DFT results

Within a mean-field microkinetic model on RPBE//rev-vdW-DF2 (worse than guessing on published processes), thermal ALD of Mo on Mo(110) from Mo(PhEt)2, then O2, then H2 (doses: 10 Pa for 2 s then 100 Pa for 10 s then 100 Pa for 10 s, with 5 s purges, PhEt: ethylbenzene) (remark: this model missed its lab check; the model has no sink for the precursor's carbon, so any that stays limits growth; saturation is unsure, as dense layers rebuild the surface; no growth of Mo, with solid Mo4O11 favoured; that may be false, as this functional puts deposition too far uphill) is found to have a net GPC (Mo, 100 °C) of 0.00 atoms/nm², a net GPC (Mo, 200 °C) of 0.00 atoms/nm² and a net GPC (Mo, 300 °C) of 0.00 atoms/nm².